Computed values

aqueous [WOF3(OH)2]²⁻ (octahedral, doublet) was studied in B3LYP-D4/C-PCM with 12 explicit outer waters, where its d_avg(W–F) equals 2.043 Å, its mean W–O(oxido) bond length equals 1.754 Å, its average W–OH bond length equals 1.989 Å, its number of hydrogen bonds accepted from the solute by outer-shell water molecules equals 1 and its H-bond count with outer waters (solute as acceptor) equals 3.